cadmium iodide (CdI2) [P42/nmc, tetragonal]; MACE-MPA-0+D3(BJ) (machine-learned potential); elastic constant C44 9.41 GPa; Poisson's ratio (Hill average) 0.285 [observed: CdI2 (CdI2 type, P-3m1): Poisson's ratio 0.305 (298 K, Hill average from single-crystal constants, Brillouin scattering)]
Ge3C [P3m1, trigonal]; GFN1-xTB (tight binding); elastic constant C44 35.92 GPa
MgZnSe2 [R3m]; PET-MAD-S 1.6 (machine-learned potential); elastic constant C44 18.91 GPa
tungsten (W); PBE; elastic constant C44 142.8 GPa; Poisson's ratio (Hill average) 0.290; longitudinal speed of sound in a polycrystal 5.151 km/s; transverse speed of sound in a polycrystal 2.802 km/s; elastic Debye temperature 368.2 K [observed: C44 160.7 GPa (single crystal, 300 K, adiabatic), Poisson's ratio 0.28 (bulk), longitudinal speed of sound 5410 m/s, or 5.41 km/s (polycrystal, drawn), transverse speed of sound 2.86 km/s (298 K), Debye temperature 400 K (calorimetric, low-temperature limit)]